At the transition-state theory on PBE0-D3(BJ) level, the gas-phase reaction Zn(OMe)2 + HF → ZnF(OMe) + MeOH (remark: not checked against measurements; the saddle lies below the separated products; the reactants first form a complex; the barrier from the reactants' complex may be much higher) shows a log10 of the effective first-order rate constant in s⁻¹ for 100 Pa of coreactant at 400 °C of 6.8.

At the harmonic transition-state theory on RPBE//rev-vdW-DF2 level, the reaction Si2H6* → 2 SiH3* on Si-terminated IrSi(011) (axes b < a < c) (remark: it probably has a faster way to split; only an estimate, as no saddle converged; further bonds break past the saddle; the reactant is unbound in this method, so this means little) shows a log10(k_f/s⁻¹) at 200 °C of 4.5, a log10(k_f/s⁻¹) at 300 °C of 5.7 and a log10(k_f/s⁻¹) at 400 °C of 6.6.

According to r2SCAN+rVV10, 1H-WS2 monolayer, free-standing, with two side-by-side S vacancies in the upper S plane and one Fe atom (adsorption from the upper side, relaxed) (remark: this method missed its lab check) has a z (mid-plane of the sheet = 0) of 1.82 angstrom.

At the transition-state theory on ωB97M-V//r2SCAN+rVV10 level, the reaction BuSH → SBu* + H* (by S-H scission, opening one of the surface's Si-O bonds; BuSH = butanethiol) on a-SiO2 with a Si-CH3 coverage of 4.1 nm⁻² (lateral cell area 1.45 nm², under 10 Pa of gas) (remark: r2SCAN+rVV10 missed its lab check on sticking probabilities; may include the release of crowding strain; one patch of a glass that a learned potential made; the product can fall back, so it assumes a further step that takes 1 s; the slab may have a lower form) shows a log10 of the net rate per site in s⁻¹ at 150 °C, ignoring competing reactions of -12.7, a log10 of the net rate per site in s⁻¹ at 250 °C, ignoring competing reactions of -13.0, a log10 of the net rate per site in s⁻¹ at 350 °C, ignoring competing reactions of -13.2 and a log10 of the net rate per site in s⁻¹ at 450 °C, ignoring competing reactions of -13.3.

At the HSE06 on r2SCAN+rVV10 geometries level, aluminum-doped Hf0.5Zr0.5O2, monoclinic P21/c polymorph, 6.25% cation-site substitution, 1.56% of O sites vacant as compensation (on a (001) polar-phase template at +2% epitaxial strain, in its own energetically favored orientation, one Hf15Zr15Al2O63 quasirandom configuration) (remark: not checked against measurements) shows a relative energy (polar Pca2_1 film = 0) of -88.3 meV per formula unit.

At the hybrid DFT (HSE06) level, S-for-W substitution in a suspended 2H Janus WSSe monolayer (remark: not checked against measurements) shows a formation energy when neutral (from α-S and bcc W) of 6.19 eV.

According to TASK, carbon in place of silicon close to where SiO2 meets the polar surfaces of the 4H polytype of SiC (SiC side of interface 2 between C-face 4H-SiC(000-1) and SiO2, depth 3.8 Å, site with bonds to 4 C) (remark: one site in one model; one charge is only metastable; its depth differs with its charge; the same calculation in HSE06 missed its lab check) has a +1/0 CTL referenced to the 4H-SiC VBM of -0.44 eV.

At the harmonic transition-state theory on optB88-vdW//rev-vdW-DF2 level, the F-transfer step from adsorbed CF3CO to the Ir(211) surface, CF3CO* → CF2CO* + F* (remark: the same calculation in rev-vdW-DF2 missed its lab check on barriers) shows a log10(k_f/s⁻¹) at 200 °C of 1.7, a log10(k_f/s⁻¹) at 300 °C of 3.7, a log10(k_f/s⁻¹) at 400 °C of 5.2 and a log10 of the reverse reaction rate per site in s⁻¹ at unit coverages and 300 °C of 2.9.

According to DFT (r2SCAN), an In atom (with a share of the trapped electrons; neighbours O at 2.12, 2.15, 2.27 and 2.39 Å; nearest metal In at 2.96 Å; 1.67 Å from the defect) at an O vacancy (charge 0; the missing O was bonded to 2 In and 1 Ga; nearest metals In at 1.7 Å, In at 1.9 Å, Ga at 2.3 Å, In at 3.3 Å and In at 3.7 Å) in non-crystalline In–Ga–Zn oxide with [In]:[Ga]:[Zn] = 3:1:2 (remark: such values missed their lab check, which had only other elements; a learned potential made the glass; it may ionize in a larger cell) has a C_Q(¹¹⁵In) of 266 MHz and a η_Q of 0.51.

According to DFT (r2SCAN), hydrogen trapped by the nitrogen vacancy in orthorhombic MoN in No. 62 (hydrogen with 6 Mo in its first coordination shell) has a lowest of the three local vibrational mode energies of H (host atoms fixed) of 72 meV, a H LVM energy (middle of 3 modes, fixed host) of 93 meV and a highest vibrational mode energy ħω of H (host atoms fixed) of 96 meV.

At the r2SCAN+rVV10 level, O3 adsorbed on amorphous Si3N4 with 4.3 NH2 and 4.3 NH per nm² (coverage 0.86 per nm², intact) (remark: one small patch, and a learned potential made the glass; the surface is metastable, as it has a lower form; at best metastable, as a reacted form is lower in r2SCAN+rVV10) shows a shortest bond from adsorbate O to surface Si of 1.79 angstrom, a shortest bond from adsorbate O to surface N of 1.43 angstrom and a largest adsorption-induced change in O-O bond length of 0.272 angstrom.

At the DFT (r2SCAN) level, the H–O complex (H_i–O_i) in α-Al2O3 in No. 167 (charge +1, C1 symmetry, atom: the defect's O, with 1 H, 1 O and 2 Al as neighbours) shows an ω_E (stiffest axis, all other atoms clamped) of 759 1/cm, a middle principal Einstein frequency of the atom with the rest of the lattice held fixed of 556 1/cm and an Einstein-oscillator wavenumber ν̃_E for one atom vibrating along its axis of smallest force constant in an otherwise rigid lattice of 482 1/cm.

According to r2SCAN+rVV10, polar orthorhombic (Pca21) ZrO2 with Ti on 6.25% of the cation sites ((001) film at 0% biaxial strain, one quasi-random Zr30Ti2O64 cell, lowest unconstrained path found for polarization reversal in 32 formula units) has a cell volume per cation at the saddle point of 33.76 Å^3 and a calculated electronic band gap (at the transition state) of 3.71 eV.

At the HSE06 on r2SCAN geometries level, an In atom (neighbours O at 2.12, 2.13 and 2.14 Å; nearest metal In at 3.14 Å; 1.74 Å from the defect) with the most spin in its sphere at an O vacancy (charge +1; the missing O was bonded to 1 In and 2 Ga; nearest metals In at 1.7 Å, Ga at 2.0 Å, Ga at 2.0 Å, Ga at 3.6 Å and Ga at 3.8 Å) in amorphous In-Ga-Zn oxide (In:Ga:Zn = 1:2:1) (remark: not checked against measurements; a learned potential made the glass; this method's Ga and In couplings were 30 to 70% too small in two measured radicals; the isotropic part lacks core polarization; this form is never the stable one in HSE06) shows a ¹¹⁵In Fermi contact hyperfine coupling of 6124 MHz, a ¹¹⁵In hyperfine coupling tensor principal component (smallest in magnitude) of 6023 MHz, a ¹¹⁵In A-tensor principal value (middle by absolute value) of 6028 MHz and a largest-magnitude principal value of the ¹¹⁵In hyperfine tensor of 6321 MHz.

At the LAK on r2SCAN geometries level, heavily doped SiGe (F-43m) with 1.56% substitution of Ge by Ga ([Ga] = 3.7×10²⁰ cm⁻³) (neutral dopants arranged periodically in an ordered alloy, fixed undoped r2SCAN cell, without spin-orbit interaction) (remark: not checked against measurements) shows a free-hole-to-acceptor ratio p/N_A of 1.

According to ωB97M-V//ωB97X-D3(BJ), the gas-phase dissociative electron attachment e⁻ + tBuSH → (CH3)2CSH⁻ + CH3 (parent molecule: tert-butanethiol) (remark: not checked against measurements) has a 0 K thermochemical threshold energy of 2.94 eV.

At the PBEsol + Boltzmann transport with a constant mean free path level, Y3Os8B6 in Fmmm (r2SCAN structure, axes a < b < c) (remark: the same calculation in r2SCAN missed its lab check) shows an ordinary Hall effect (OHE) coefficient in a weak a-axis magnetic field at 295 K (negative for electrons) of 3.62 ×10⁻¹⁰ m³/C, an ordinary R_H at 295 K (H ∥ b, low-field limit, negative if electron-like) of 5.25 ×10⁻¹⁰ m³/C, a R_H (ordinary, B → 0, B ∥ c, T = 295 K, negative if electron-like) of -1.38 ×10⁻¹⁰ m³/C and an ordinary R_H at 295 K (low-field limit, directional average, negative if electron-like) of 2.50 ×10⁻¹⁰ m³/C.

According to RPBE//rev-vdW-DF2, Mo overlayer of adatoms on Si-terminated Mo3Si(110) (cell cross-section 1.35 nm^2) (remark: not checked against measurements) has an integral formation energy per adsorbate at 0.7 nm⁻², Mo(s) reference of 1.09 eV and an integral formation energy per adsorbate at 17.7 nm⁻², Mo(s) reference of 0.35 eV.

At the transition-state theory on PBEsol with r2SCAN+rVV10's prefactor level, Mo/W(100) (single adatom) (remark: the same calculation in r2SCAN+rVV10 missed its lab check on barriers; the prefactor is assumed, and may be tenfold off) shows an exchange rate per path with a surface atom at 25 °C of 4.8e-23 s⁻¹, an exchange rate per path with a surface atom at 100 °C of 5.2e-16 s⁻¹, an exchange rate per path with a surface atom at 250 °C of 5.4e-08 s⁻¹ and an exchange rate per path with a surface atom at 400 °C of 0.0015 s⁻¹.

At the CCSD(T)//ωB97X-D3(BJ) level, the gas-phase ion-pair formation e⁻ + Hacac → CH3CCHC(O)CH3⁺ + OH⁻ + e⁻ (parent molecule: acetylacetone (enol)) (remark: not checked against measurements) shows a 0 K thermochemical threshold energy of 10.83 eV.

At the r2SCAN+rVV10//rev-vdW-DF2 level, CF(ads) → C(ads) + F(ads) on Co(0001) (remark: the same calculation in rev-vdW-DF2 missed its lab check) shows an E_a from the adsorbed reactant of 1.29 eV.

According to ωB97M-V/SMD//B3LYP-D4 with no outer waters, the solution-phase equilibrium C2H8N2 + [Hg(H2O)6]²⁺ ⇌ [Hg(C2H8N2)(H2O)3]²⁺ + 3 H2O (solvent: water) (ligand, in any protonation state: ethylenediamine) (remark: this method missed its lab check; the method's mean absolute error on like measurements is 8.1 log units) has a log10 K_assoc at T = 25 °C of 17.2 and a standard free energy of reaction (ΔG°_r, 25 °C) of -97.9 kJ mol⁻¹.

At the scalar-relativistic CCSD(T) level, the isolated neutral Rh–Os diatomic system (lowest-energy state found, with respect to the isolated atoms) (remark: not checked against measurements; less sure, as one determinant describes the pair poorly) shows an interatomic potential energy U(r) at r = 1 Å of 240.5 eV.

At the HSE06 ΔSCF level, an N atom (bonded to 1 Si at 1.89 Å and 3 Ga at 1.92 to 2.06 Å; 3.0 Å from the defect's centre; 0.3 Å into the GaN from the interface at the N face (000-1) of GaN) at interstitial H (charge +1; 2.5 Å into the GaN from the interface at the N face (000-1) of GaN) in a stack of polar-oriented GaN with SiO2 overlayers (remark: atoms' shifts narrowly missed their lab check; one small model of the interface) shows a ΔE_B(N 1s) relative to the same atom in the defect-free system of 0.74 eV.